Calculated properties

According to r²SCAN, the CaPtP(11$\bar{2}$0) surface (P$\bar{6}$m2) (film 10.0 angstroms in thickness) (remark: doubtful) has a DOS within ~0.2 eV of E$_F$ of 0.359 states/eV per atom.
At the DFT-LDA level, the ZrTiC$_2$(11$\bar{2}$0) surface (R$\bar{3}$m) (film 8.0 angstroms in thickness) shows a DOS within ~0.2 eV of E$_F$ of 0.438 states/eV per atom.
At the HSE level, the IrRhAl$_4$(0 1 0) surface (C2/m) (film 3.6 angstroms in thickness) (remark: doubtful) shows a DOS within ~0.2 eV of E$_F$ of 0.255 states/eV per atom.
At the SCAN+rVV10 level, SrHg2In2 (I4/mmm) shows a DOS within ~0.2 eV of E$_F$ of 0.349 states/eV per atom.
At the r²SCAN level, the Fe$_2$CuAl$_3$(1 1 0) surface (P4/mmm) (film 4.1 angstroms in thickness) shows a DOS within ~0.2 eV of E$_F$ of 0.564 states/eV per atom, a near-E$_F$ spin polarization of -53.56 % and a highest spin moment of any atom of 2.715 μB.
According to HSE, the Zr$_3$N$_2$(11$\bar{2}$0) surface (R3m) (film 4.8 angstroms in thickness) has a DOS within ~0.2 eV of E$_F$ of 0.490 states/eV per atom.
According to HSE, the Mg$_5$Pt$_6$Al(0 0 1) surface (Immm) (film 6.2 angstroms in thickness) has a DOS within ~0.2 eV of E$_F$ of 0.315 states/eV per atom.
According to HISS+SOC, NbSiSe (P4/nmm) has a DOS within ~0.2 eV of E$_F$ of 0.290 states/eV per atom.
According to GGA-PBEsol, a slab cut parallel to the (010) plane of SrAg$_2$In$_5$ (film thickness ~12 Å, plane indexed on the ordered lattice, Ga replacing the outermost In atoms) has a DOS within ~0.2 eV of E$_F$ of 0.413 states/eV per atom.
According to HISS, the TiRuRhIn(1 1 0) surface (F$\bar{4}$3m) (film 6.6 angstroms in thickness) has a DOS within ~0.2 eV of E$_F$ of 0.430 states/eV per atom.
According to WC, the CoNi$_5$Cu$_4$(1 1 0) surface (P4/mmm) (film 7.0 angstroms in thickness) has a DOS within ~0.2 eV of E$_F$ of 1.306 states/eV per atom, a near-E$_F$ spin polarization of -67.16 % and a highest spin moment of any atom of 1.914 μB.
According to HISS, the La$_2$AgCu(1 1 0) surface (P4/mmm) (film 5.2 angstroms in thickness) has a DOS within ~0.2 eV of E$_F$ of 1.052 states/eV per atom.
At the rev-vdW-DF2 level, ScHfCu (P4/nmm) shows a DOS within ~0.2 eV of E$_F$ of 1.258 states/eV per atom.
According to rev-vdW-DF2, the FePd$_2$Ni$_6$(1 0 0) surface (C2/m) (film 10.2 angstroms in thickness) has a DOS within ~0.2 eV of E$_F$ of 1.289 states/eV per atom, a near-E$_F$ spin polarization of -77.31 % and a highest spin moment of any atom of 2.872 μB.
At the r²SCAN+SOC level, the (010) surface of Ti4W (P21/m) (4.6 Å film) shows a DOS within ~0.2 eV of E$_F$ of 1.694 states/eV per atom.
According to r²SCAN+SOC, the VPdS$_2$(11$\bar{2}$0) surface (P$\bar{6}$m2) (film 7.7 angstroms in thickness) has a DOS within ~0.2 eV of E$_F$ of 0.645 states/eV per atom.
According to r²SCAN, the LaNiRuGe$_2$(1 0 0) surface (I$\bar{4}$m2) (film 12.2 angstroms in thickness) has a DOS within ~0.2 eV of E$_F$ of 0.441 states/eV per atom.
According to r²SCAN, the CoNiSi(0 0 1) surface (Pnma) (film 10.5 angstroms in thickness) has a DOS within ~0.2 eV of E$_F$ of 0.890 states/eV per atom.
According to r²SCAN, the (10-10) surface of Ti2NbRu6Al3 (P-3m1) (7.4 Å film) has a DOS within ~0.2 eV of E$_F$ of 0.676 states/eV per atom.
At the r²SCAN level, the Sr$_2$IrZn(11$\bar{2}$0) surface (R3m) (film 19.5 angstroms in thickness) shows a DOS within ~0.2 eV of E$_F$ of 0.612 states/eV per atom.
At the r²SCAN level, PtPd$_2$Au (R$\bar{3}$m) shows a DOS within ~0.2 eV of E$_F$ of 1.386 states/eV per atom and an average band velocity magnitude at E$_F$ of 3.144 10⁵ m/s.
At the HSE12 level, a slab cut parallel to the (100) plane of Ni$_2$AgSn (film thickness ca. 9 Å, {0001} surface in the underlying hexagonal setting, Ge substitution at the outermost Sn positions) shows a DOS within ~0.2 eV of E$_F$ of 0.337 states/eV per atom.
According to HSE, the (110) surface of MnIr4 (I4/m) (8.5 Å film) (remark: not the ground state) has a DOS within ~0.2 eV of E$_F$ of 0.485 states/eV per atom, a near-E$_F$ spin polarization of 3.53 % and a highest spin moment of any atom of 4.104 μB.
At the WC level, the (100) surface of IrSn4 (P4/nbm) (6.3 Å film) shows a DOS within ~0.2 eV of E$_F$ of 0.538 states/eV per atom.
At the GGA-PBEsol level, the Au$_2$Ag$_8$In(1 0 0) surface (C2/m) (film 14.2 angstroms in thickness) shows a DOS within ~0.2 eV of E$_F$ of 0.277 states/eV per atom.
At the GGA-PBEsol level, Mg$_2$Pd$_2$In$_3$ (C2/m) shows a DOS within ~0.2 eV of E$_F$ of 0.277 states/eV per atom.
According to r²SCAN, the (010) surface of Ag5Sn (Cmmm) (6.0 Å film) has a DOS within ~0.2 eV of E$_F$ of 0.368 states/eV per atom.
At the r²SCAN+D3(BJ) level, a sheet of TaSn2PtSe8 (Pm) (2 layers) shows a DOS within ~0.2 eV of E$_F$ of 0.230 states/eV per atom.
According to BEEF-vdW, MnCuGa (P$\bar{6}$m2) has a DOS within ~0.2 eV of E$_F$ of 0.484 states/eV per atom, an average band velocity magnitude at E$_F$ of 4.623 10⁵ m/s, a near-E$_F$ spin polarization of -25.17 % and a highest spin moment of any atom of 2.985 μB.
According to r²SCAN+D3(BJ), HfZr$_2$S$_3$Te$_3$ (P1) has a DOS within ~0.2 eV of E$_F$ of 0.104 states/eV per atom.
According to r²SCAN, the CuInGa$_3$(0 1 0) surface (P2$_1$/m) (film 7.8 angstroms in thickness) has a DOS within ~0.2 eV of E$_F$ of 0.356 states/eV per atom.
At the DFT-LDA level, the (100) YMn2B2 surface (I4/mmm) (5.1 Å thick) shows a DOS within ~0.2 eV of E$_F$ of 0.943 states/eV per atom, a near-E$_F$ spin polarization of -16.43 % and a highest spin moment of any atom of 2.600 μB.